Calculated properties

| crystal | system | method | minimum Ta–Ta distance within the cluster [Å] | nearest-neighbor distance to a surface Ru atom [Å] | net Bader charge of the cluster [e] | Hirshfeld net spin population N↑ − N↓ of the cluster [Bohr magnetons] | cluster–substrate binding energy excluding the relaxation of the detached cluster (positive = bound) [eV] |
|---|---|---|---|---|---|---|---|
| Ta_3 cluster on the clean RuAl(110) surface | lowest flat-lying form | PBEsol | 3.18 | 2.29 | 0.85 | 0.2 | 19.85 |